gas-phase ion-pair formation e⁻ + MoCp2(OH)2 → MoCp2(OH)⁺ + OH⁻ + e⁻ by ωB97M-V//ωB97X-D3(BJ) (remark: not checked against measurements) => thermochemical onset at 0 K 6.79 eV